Calculated properties

When Ni2PdAl2 in P4/mbm is calculated with DFT (r2SCAN), the (ρλ)_max (worst transport axis) is 15.3 ×10⁻¹⁶ Ω m².
When Zr2Co5B4 in Fmmm is calculated with DFT (r2SCAN), the (ρλ)_max (worst transport axis) is 19.5 ×10⁻¹⁶ Ω m².